First-principles data

orthorhombic BaGe4Rh2S6 (space group Pbca)
functional: G₀W₀@r²SCAN (with r²SCAN's spin-orbit coupling added)
calculated G0W0+SOC direct band gap: 2.11 eV
calculated energy difference between the lowest direct and fundamental quasiparticle gaps (G₀W₀ including spin–orbit coupling): 0.00 eV

cubic ordered ZnSe0.875S0.125 (space group F-43m), gold-for-zinc substitution
functional: the study of a defect (r²SCAN, against HSE06's band edges, with one trapped carrier's self-interaction removed)
defect formation energy at mid-gap under the most favorable growth conditions: 0.86 eV
defect formation energy E_f (most stable site, EF at mid-gap, growth conditions favoring the defect): 0.86 eV

orthorhombic InRbTe (space group Pnma)
functional: HSE06+D3
calculated Eg: 1.13 eV

Sc5Hf5Ge6 (space group Amm2)
functional: r²SCAN
elongation of the Wulff shape: 1.02
Wulff shape flatness: 1.22
average surface energy of the equilibrium crystal shape: 1.65 J/m²
E_f of a 5 nm nanoparticle: -0.557 eV/atom
Wulff crystal sphericity: 0.95